Computed values

## ZnFe6Si in P4/mmm
PBEsol results
remark: without LO-TO splitting
highest zone-center phonon: 362 cm⁻¹

## Bi2Ba2O2Te3 in C2/m
r2SCAN results
volume: 30.8 Å³ per atom

## ordered In0.75Ga0.25Se0.75S0.25 in Cm
rVV10 results
bulk modulus: 29 GPa

## ordered In0.5Al0.5P0.25As0.75 in P-4m2, +2% biaxial strain in the (110) plane
PBEsol results
remark: without LO-TO splitting
highest zone-center phonon: 362 cm⁻¹